DFT results

α-phase PdCl2(110), top Pd atom (originally bonded to 4 Cl) carrying 1 en (en = ethylenediamine), in-plane supercell area: 1.55 nm2 | r2SCAN+rVV10 | Pd Bader charge: 0.73 e | total Bader charge on the ligands: 0.49 e | outward displacement Δz of the palladium atom: 1.41 angstrom | shortest Pd-surface bond distance, d_min: 2.31 angstrom | remaining surface coordination of the Pd atom, ligands excluded: 2
calcium fluoride CaF2 [Fm-3m], palladium at an interstitial site (Pd_i) | r2SCAN meta-GGA | Q_Bader(Pd), q = +2: 1.20 e | Q_Bader(Pd), q = +1: 0.69 e | Q_Bader(Pd), q = 0: 0.10 e | Q_Bader(Pd), q = -2: -1.12 e
YAG (Y3Al5O12) [Ia-3d], palladium replacing yttrium (PdY) | r2SCAN meta-GGA (remark: this charge state isn't settled) | Q_Bader(Pd), q = +1: 1.41 e | Q_Bader(Pd), q = -1: 1.03 e
MgZn7Se8 [F-43m], Pd on Zn's site, an ordered alloy, on the 4b site with 4 Se neighbours at a mean 2.47 Å | r2SCAN meta-GGA (remark: this charge state isn't settled) | Q_Bader(Pd), q = +1: 0.36 e